crystal; space group; functional; result
Fe3GaGe2; P6/mmm; DFT (r2SCAN); "EFG V_zz (Fe) -2.87 ×10²¹ V/m²; quadrupole asymmetry parameter for iron 0.59; EFG V_zz (Ga) 22.2 ×10²¹ V/m²; quadrupole asymmetry parameter for gallium 0.00; Ga quadrupolar coupling constant C_Q (absolute value) 91.6 MHz; highest Ga NQR frequency 45.8 MHz"
La3Rh2Ga3; P-62m; DFT (r2SCAN); "EFG V_zz (La) 9.33 ×10²¹ V/m²; quadrupole asymmetry parameter for lanthanum 0.38; La quadrupolar coupling constant C_Q (absolute value) 46.5 MHz; highest La NQR frequency 9.81 MHz; EFG V_zz (Rh) 11.9 ×10²¹ V/m²; quadrupole asymmetry parameter for rhodium 0.00"